DFT results

Q: What does r2SCAN give for Hf4CoZn3 [P4/mmm]?
A: The Hf 5d projected DOS at the Fermi level (states/eV per Hf atom) is 1.04, the Co 3d projected DOS at the Fermi level (states/eV per Co atom) is 0.42 and the Zn 3d projected DOS at the Fermi level (states/eV per Zn atom) is 0.015.

Q: What does r2SCAN give for ordered Zr0.5Ti2.5Co2 [P4/mmm]?
A: The principal EFG component Vzz at the Zr site is -4.05 ×10²¹ V/m², the ηQ(Zr) is 0.00, the magnitude of CQ(Zr) is 17.2 MHz and the Zr NQR frequency ν_NQR (highest line) is 5.17 MHz.

Task: estimate the r2SCAN+rVV10 result for AlGeI [Cmcm].
Answer: mean Bader charge on aluminum atoms 1.88 e, mean Bader charge on germanium atoms -1.11 e and mean Bader charge on iodine atoms -0.77 e

Q: What does r2SCAN give for Y2RhIrGa2 [Pmc2_1]?
A: The C44 is 36.8 GPa, the C55 is 48.8 GPa and the C66 is 45.5 GPa.

Task: estimate the r2SCAN result for Lu3Ge4 [Cmcm].
Answer: density of states at the Fermi energy 0.25 per eV per atom

Task: estimate the r2SCAN result for Rb(HF)(H2PO4) [Pna2_1].
Answer: r²SCAN bandgap excluding SOC 6.46 eV

Task: estimate the r2SCAN result for Pd5Pt2Cu [I4/mmm].
Answer: free-carrier plasma frequency 5.68 eV, root mean square (RMS) electron velocity on the Fermi surface 3.51 ×10⁵ m/s, interconnect figure of merit ρλ 6.94 ×10⁻¹⁶ Ω m², smallest principal plasma frequency 4.94 eV, ωp,max 6.01 eV and ρ0λ along the best axis 6.03 ×10⁻¹⁶ Ω m²

Task: estimate the r2SCAN result for Mn4Ga2CN [P-3m1].
Answer: V/N 11.8 Å³/atom

Task: estimate the r2SCAN+rVV10 result for ordered Ba0.5Ca0.5As [P-62m].
Answer: distance to the convex hull 36 meV atom⁻¹, E_coh per atom 3.90 eV/atom and density ρ 4.38 g/cc

Task: estimate the r2SCAN result for V2Ni8As [C2/m].
Answer: largest sphere-integrated spin magnetic moment 0.51 μ_B

Task: estimate the r2SCAN result for Tl2PdPt3S6 [P-3m1].
Answer: ab-plane hole mass 0.64 m0 and hole eff. mass (c direction) 0.27 m0

Q: What does r2SCAN give for Sc2Ru [I4/mmm]?
A: The C11 is 234 GPa, the C12 is 31.4 GPa, the C13 is 55.3 GPa, the C33 is 91.9 GPa, the C44 is 47.4 GPa and the C66 is 36.2 GPa.

Task: estimate the r2SCAN+rVV10 result for Y5AsTe5 [C2/m].
Answer: 4d-projected electron count per Y site in the occupied bands 2.1, 4s-projected electron count per As site in the occupied bands 1.5, barycentre of the filled part of the As 4s band referenced to the Fermi energy -11.38 eV, 4p-projected electron count per As site in the occupied bands 4.0, barycentre of the filled part of the As 4p band referenced to the Fermi energy -3.32 eV and 5s-projected electron count per Te site in the occupied bands 1.7

Q: What does r2SCAN give for MgTi4Rh5 [P4/mmm]?
A: The real part ε1 of the complex permittivity for 633 nm light is 4.7 and the absorptive part ε2 of the complex permittivity for 633 nm light is 15.

Task: estimate the r2SCAN+rVV10 shifted to the HSE06 gap result for TlPdScCl6 [P312].
Answer: n(E ⊥ c) at 589 nm 2.04 and refractive index nc at 589 nm 2.05

Q: What does r2SCAN give for CaMoN3 [C2/m]?
A: The compression modulus is 113 GPa.